When Hf substituting for Y in CrB-type YSi (Cmcm) (1 in 16) is calculated with DFT-LDA, the average DOS within approximately ±0.4 eV of the Fermi level is 0.547 states/eV per atom.
When V substituting for Ti (next to 1 Rh and 12 Ti) in Ti5Rh (P4/mmm) (1 in 20) is calculated with HSE06 hybrid DFT, the average DOS within approximately ±0.4 eV of the Fermi level is 0.734 states/eV per atom.
When neutral Fe on the Ni site (Fe(Ni)) in NiRhFeMo (I-4m2, No. 119) (36 atoms per supercell) is calculated with r2SCAN meta-GGA (remark: doubtful), the average DOS within approximately ±0.4 eV of the Fermi level is 0.668 states/eV per atom, the spin polarization near the Fermi level is -21.96 %, the total magnetization of the cell is 25.08 μ_B and the maximum local spin moment is 2.883 μ_B.
When a neutral N vacancy (next to 2 Ta) in LaTa2N4 (Cmcm) (42-atom cell) is calculated with r2SCAN meta-GGA, the average DOS within approximately ±0.4 eV of the Fermi level is 0.215 states/eV per atom.